First-principles data

We ran r²SCAN on neutral tin on the germanium site (site 1 of 2) in ordered Sn0.25Si0.25Ge0.5 (space group No. 21) (24-atom cell, from the pure elements) and found that its defect formation enthalpy ΔH_f is 0.36 eV.
When a (11-20) slab of In3Ga2As4Sb (space group No. 160) (4.2 Å film) is calculated with HSE, the valence band maximum below the vacuum level is 5.53 eV.
We ran HSE on MgZnO2 (space group Pmma) and found that its formation energy per atom is -2.11 eV per atom.
When a neutral Nb-on-Zr antisite (site 4 of 4) in Zr4TiNbN6 (space group P3m1) (48-atom cell, from the pure elements) is calculated with r²SCAN+rVV10 (remark: doubtful: it includes the strain energy of another functional's geometry), the defect formation enthalpy ΔH_f is 1.42 eV.
We ran MS-B86bl on a (001) slab of Sc3Se2S (space group No. 71) (5.7 Å film) and found that its density of states within about 0.2 eV of the Fermi energy is 0.483 states/eV per atom.
When substitutional mercury on the indium site in Gd3InO6 (space group No. 36) (1 in 4) is calculated with BEEF-vdW, the total spin moment per cell is 83 μB and the maximum site-projected spin moment is 6.752 μB.
When LaMn3Ge2 (space group No. 194) is calculated with r²SCAN, the unit-cell edge length a is 4.307 Å and the c is 14.24 Å.
When a (10-10)-oriented slab of Ca3IrAl3Si2 (about 12 Å thick (on the ordered crystal's own axes), with Mg for the outermost Ca) is calculated with HSEsol+SOC, the density of states within about 0.2 eV of the Fermi energy is 0.367 states/eV per atom.
When a (100) slab of TiNiAs (space group No. 62) (12.3 Å film) is calculated with GGA-PBEsol, the density of states within about 0.2 eV of the Fermi energy is 0.757 states/eV per atom.
When a (110) slab of WMnFeAl (space group No. 216) (4.1 Å film) is calculated with HSE (remark: doubtful), the WF is 4.83 eV.
When substitutional platinum on the silicon site in iron disilicide (FeSi2) (space group No. 123) (25% Pt) is calculated with r²SCAN+SOC, the density of states within about 0.4 eV of the Fermi energy is 0.770 states/eV per atom.
We ran LAK on AgBGeO4 (space group No. 82) and found that its CBM effective mass is 0.41 m_0.